Calculated properties

h-BN (P63/mmc), O on N's site, at the measured lattice, charge 0, spin 1/2, about Cs symmetry, nucleus: B with 2 N at 1.47 Å and 1 O at 1.61 Å, with the most spin by r2SCAN on HSE06 geometries (remark: in a test radical the isotropic part was over 25% off the all-electron value) -> isotropic ¹¹B hyperfine coupling constant 376 MHz, ¹¹B anisotropic hyperfine constant b (A∥ = a + 2b) 36.6 MHz